Simulation summary

We ran TM on the neutral zinc vacancy (V_{Zn}) (next to 8 Sc and 6 Zn) in Sc4Zn3Si (No. 166) (32-site supercell, all Δμ = 0 relative to the elemental phases) (remark: doubtful: it includes the strain energy of another functional's geometry) and found that its defect formation energy is 2.15 eV.